Compound; Space group; Method; Result
Ca5Ga3; I4/mcm; r²SCAN, from the optical spectrum; free-carrier plasma energy 2.42 eV
KZrO2; No. 166; r2SCAN; "optical transmission window width above the lowest-energy plasmon 2.81 eV; width of the energy window where the principal components of Re ε differ in sign 1.73 eV; C* 40; lightness in CIE L*a*b* colour space 69; a* (CIE 1976 L*a*b*) 7; CIELAB yellow-blue coordinate b* 39"
AgLu2CuSe4; No. 156; HSE06; net magnetization 0.00 Bohr magnetons per atom
KLi3TiSe4; No. 160; r²SCAN+rVV10; E_hull (compound itself excluded from the hull) 15 meV per atom
TbPd2Bi; No. 225; r2SCAN; volume 20.5 A^3/atom
BaZn2S3; P-4m2; r2SCAN; volume 22.4 A^3/atom
L12 Fe3Ga; -; r2SCAN; "RMS Fermi velocity vF,rms 4.09 10⁵ m/s; majority-minus-minority spin difference in the squared Drude plasma frequency Δ(ω_p²) 1.8 eV²"
K2HfNiAs2; No. 115; r²SCAN+rVV10; formation energy from the elements -0.67 eV per atom
NaIn2Cl3; Cmmm; r²SCAN+rVV10; formation energy from the elements -1.35 eV per atom
KPt2Si2; No. 139; r2SCAN; volume 19.1 A^3/atom
Nb2AlB2; No. 65; r2SCAN; volume 12.1 A^3/atom
Ba2HgBr6; No. 225; HSE06; calculated band gap Eg 2.71 eV
Hg2SbF7; No. 12; the Bethe-Salpeter equation (on r²SCAN's bands); "total oscillator strength f_tot of the first bright exciton 4.55 per nm³; E(S1) − E(T1) 761.7 meV; f_osc (first bright exciton, optimal polarization) 13.7 per nm³; Eb^BSE (lowest singlet exciton) 1.172 eV; E(first bright exciton) − E(S1) 0.000 meV"
KCuH2; No. 15; r2SCAN; volume 15.8 A^3/atom
MgC2; No. 136; r2SCAN; volume 12.7 A^3/atom
PbZn(SCN)4; No. 5; r2SCAN; "clamped-ion dielectric permittivity ε(∞) 3.44; lowest optical phonon frequency at Γ 29 cm-1; highest zone-centre vibrational frequency including the LO shift 2210 cm-1"
Zr2Be; I4/mcm; r2SCAN; net magnetization 0.00 Bohr magnetons per atom
PtSbAs; No. 198; HSE06+D3; net magnetization 0.00 Bohr magnetons per atom
Gd2SnO2Cl4; P4mm; r²SCAN+rVV10; net magnetization 0.00 Bohr magnetons per atom
Th(CN2)2; No. 140; HSE06; calculated smallest direct gap 3.06 eV
BiReO4; No. 63; r2SCAN; "optical transmission window width above the lowest-energy plasmon 0.98 eV; width of the energy window where the principal components of Re ε differ in sign 0.91 eV; C* 25; lightness in CIE L*a*b* colour space 67; a* (CIE 1976 L*a*b*) 3; CIELAB yellow-blue coordinate b* 25"
AgSnSb; No. 194; a learned potential, on a structure that the potential relaxed and DFT didn't; "mean atomic volume of the structure optimised with a machine-learned potential and not with DFT 24.27 A^3/atom; MLIP formation energy (MLIP-relaxed structure, no DFT relaxation) 0.050 eV per atom; MLIP energy above competing phases (MLIP-relaxed structure, no DFT relaxation) 80 meV per atom"
BaCdSbH; No. 164; r2SCAN; volume 26.5 A^3/atom
ScZrBTe; No. 160; a learned potential, which relaxed it where DFT didn't; "relaxed volume (MLIP only) 19.34 A^3/atom; formation energy E_f from a purely MLIP-based relaxation -0.814 eV per atom; energy above hull after MLIP-only relaxation 248 meV per atom"